Calculations on tetragonal CsGeIBr2 (P4/mmm) with PET-OMAD-S (machine-learned potential) yield a formation enthalpy of -1.15 eV/atom.
With DFT-PBE, we obtain for orthorhombic BaPbTi2O6 (Pmm2) a formation enthalpy of -2.72 eV/atom.
Calculations on monoclinic Pd3PtGe2Si2 (Pm) with DFT-PBE yield a formation enthalpy of -0.51 eV/atom.
With DFT-PBEsol, we obtain for MgNi2O3 (P-3m1) a formation enthalpy of -1.32 eV/atom.
With PW91, we obtain for tetragonal ordered Sr0.5Ca0.5SnO3 (P4/mmm) (remark: doubtful: it includes the strain energy of another functional's geometry) a formation enthalpy of -2.20 eV/atom.
With DFT-PBE, we obtain for monoclinic Sc6GaN7 (C2/m) (remark: doubtful: it includes the strain energy of another functional's geometry) a formation enthalpy of -1.84 eV/atom.
Calculations on orthorhombic ordered Hf0.25Zr0.75O2 (C222) with DFT (r2SCAN) (remark: doubtful: it includes the strain energy of another functional's geometry) yield a formation enthalpy of -3.78 eV/atom.
With MACE-MPA-0 (machine-learned potential), we obtain for rhombohedral AsGaSe2Te (R3m) (remark: doubtful: it includes the strain energy of another functional's geometry) a formation enthalpy of -0.18 eV/atom.
Calculations on SnSiC2 (P63mc) with PBE+D3(BJ) yield a formation enthalpy of 0.42 eV/atom.
Calculations on AlYO3 (P3m1) with DFT (LDA) yield a formation enthalpy of -3.42 eV/atom. Experiment gives AlYO3 (perovskite, Pnma) a formation enthalpy of -1813.4 kJ/mol (298 K).
With DFT-PBEsol, we obtain for tetragonal Ca6PAsCl6 (P4/mmm) a formation enthalpy of -2.06 eV/atom.
With DFT (r2SCAN), we obtain for rhombohedral B6P (R-3m) a formation enthalpy of -0.33 eV/atom. Experiment gives B6P (R-3m) a formation enthalpy of -129.7 kJ/mol, or -0.19204 eV/atom (298 K, from white phosphorus; uncertainty up to 25 kcal/mol; assumed Debye temperature used, vapour equilibrium).
With DFT (r2SCAN), we obtain for MgZnO2 (P3m1) (P3m1 order with 12% unlike pairs) (remark: doubtful: it includes the strain energy of another functional's geometry) a formation enthalpy of -2.29 eV/atom.
With PBE+U, we obtain for monoclinic Pr2NiPtO6 (P2_1/c) a formation enthalpy of -2.49 eV/atom.
With DFT (LDA), we obtain for cubic Na3NbSe4 (I-43m) a formation enthalpy of -0.99 eV/atom.
With DFT-PBEsol, we obtain for Na2HCl (R-3m) a formation enthalpy of -1.00 eV/atom.